| crystal | space group | case | theory | result | measured |
|---|---|---|---|---|---|
| CaCu4Al8 | #139 | (310)-oriented surface | r2SCAN | work function 4.15 eV | - |
| Nd2BiO2 | I4/mmm | wavelength: 633, thickness: 10 | PBEsol, for the best-conducting or the mean polarisation | ħω_p of the lowest plasmon (most conductive polarisation or polarisation average) 1.97 eV | - |
| Sc3PbB | #221 | (310)-oriented surface | r2SCAN | E_surf 1.65 J/m^2 | - |
| SrO | #194 | - | r²SCANh | calculated minimum direct band gap 3.78 eV; calculated density 4.25 g/cm³ | SrO (NaCl structure, Fm-3m): smallest direct gap = 5.79 eV (2 K, at X); SrO (rock-salt, Fm-3m): density = 5.1 g/cm³ |